Computed values

Au4Sn2GeBi (I4/mmm, No. 139) / r²SCAN / wavelength (dip in reflectance): 680 nm / reflectance (dip in reflectance): 80 %
Au5Ca4Ba (P4/mmm, No. 123) / r²SCAN / wavelength (dip in reflectance): 550 nm / reflectance (dip in reflectance): 32 %
Ga5RuCa (P4/mmm, No. 123) / r²SCAN / wavelength (dip in reflectance): 490 nm / reflectance (dip in reflectance): 56 %
Ca3Y2ScTe6 (C2/m) / r2SCAN+rVV10 / wavelength (dip in reflectance): 650 nm / reflectance (dip in reflectance): 11 %
Y6CN2S2 (C2/m) / r²SCAN / wavelength (dip in reflectance): 430 nm / reflectance (dip in reflectance): 21 %
NiCoFeTi (Pmmm, No. 47) / r²SCAN / wavelength (dip in reflectance): 420 nm / reflectance (dip in reflectance): 58 %
Ir8ScY3 (R3m, No. 160) / r²SCAN / wavelength (dip in reflectance): 740 nm / reflectance (dip in reflectance): 61 %
AuRh2La4 (I-42d, No. 122) / r²SCAN / wavelength (dip in reflectance): 540 nm / reflectance (dip in reflectance): 49 %
AuCuMg2 (Fm-3m, No. 225) / r²SCAN / wavelength (dip in reflectance): 670 nm / reflectance (dip in reflectance): 72 %
YCo2B2 (I4/mmm) / r²SCAN / wavelength (dip in reflectance): 410 nm / reflectance (dip in reflectance): 34 %
Pd2Sc2Ge (C2/c, No. 15) / r²SCAN / wavelength (dip in reflectance): 430 nm / reflectance (dip in reflectance): 42 %
Zn9Cu4Sr (I4/mcm, No. 140) / r²SCAN / wavelength (dip in reflectance): 390 nm / reflectance (dip in reflectance): 55 %